formula	space group	functional	result
LaZnAl3	I-4m2	r²SCAN	C12 33.0 GPa; C44 30.9 GPa
Mg2Rh5B3	P4/mbm	r²SCAN	C44 17.9 GPa
MnZr2TiS6	R3	r²SCAN	C15 2.6 GPa
Ba6Ni25S27	Pm-3m	r²SCAN	C44 16.6 GPa
La4AgAl	P21/m	r²SCAN	C46 3.7 GPa
Hg2InBi5	Cm	r2SCAN+rVV10	C66 14.9 GPa; C15 -1.3 GPa; C25 0.2 GPa; C35 -0.1 GPa
Ti3NbIn2N2	P3m1	r²SCAN	C11 278 GPa; C12 85.5 GPa; C13 104 GPa; C33 281 GPa; C44 103 GPa; C14 -0.9 GPa
Ba2MgSbO6	Fm-3m	r²SCAN	C44 60.2 GPa
Sr2PtZn3Al4	P-4m2	r²SCAN	C44 23.4 GPa
Hf2VFe5B2	P4/mbm	r²SCAN	C33 469 GPa; C66 179 GPa
VPd2Pt8	C2/m	r²SCAN	C46 1.6 GPa
PdAuO2	P63/mmc	r²SCAN	C11 167 GPa; C44 20.1 GPa